A bromine-on-tellurium substitution (BrTe) (7-fold site) in Sc7Si2Te2 (space group Imm2) (1 in 6) was studied in r2SCAN+rVV10, where its substitution energy equals 0.28 eV.

A strontium-on-calcium substitution (SrCa) in CaLaPd5P2 (space group P4/mmm) (1 in 4) was studied in DFT-PBEsol, where its substitution energy equals 0.67 eV.

Within DFT-PBEsol, an arsenic-on-germanium substitution (AsGe) (site 1 of 5) in Sn5Ge5Si2 (space group P3m1) (1 in 15) (remark: doubtful) is found to have a substitution energy of 0.14 eV.

A zinc-on-tin substitution (ZnSn) in L12 Ni3Sn (1 in 8) was studied in DFT-r2SCAN, where its substitution energy equals 0.44 eV.

Within DFT-r2SCAN, Ga substituting for Cu in Cu2ZnSiS4 (space group Pmn21) (1 in 8) is found to have a substitution energy of 1.69 eV.

Within r2SCAN+rVV10, a tin-on-aluminum substitution (SnAl) in CuAlSSe (space group I212121) (1 in 8) is found to have a substitution energy of 2.76 eV.

Within PET-MAD-S 1.6 (machine-learned potential), a platinum-on-iridium substitution (PtIr) in RuIrNi2Al4 (space group R-3m) (1 in 4) is found to have a substitution energy of -0.12 eV.

Within PET-MAD-S 1.6 (machine-learned potential), Pd substituting for Au (5-fold site) in La2Au3AgSi4 (space group P-4m2) (1 in 12) is found to have a substitution energy of -0.89 eV.